{"formula": "[Y(C6H4O2)(H2O)7]⁺ in aqueous solution", "case": "capped square antiprismatic, singlet, ligand bound by 2 phenolic O; ligand, in any protonation state: catecholate", "xc": "ωB97M-V/SMD//B3LYP-D4 with no outer waters", "partial charge on Y from IAO population analysis [e]": 1.39, "intrinsic atomic orbital charge on the catecholate ligand [e]": -1.34, "mean net charge per inner-sphere water molecule in the intrinsic atomic orbital basis [e]": 0.14, "highest IAO charge on any H atom [e]": 0.429}
{"formula": "[YF2(H2O)6]⁺ in aqueous solution", "case": "dodecahedral, S = 0", "xc": "ωB97M-V/SMD//B3LYP-D4 with no outer waters", "partial charge on Y from IAO population analysis [e]": 1.43, "average IAO charge per F ligand [e]": -0.66, "mean net charge per inner-sphere water molecule in the intrinsic atomic orbital basis [e]": 0.15, "highest IAO charge on any H atom [e]": 0.430}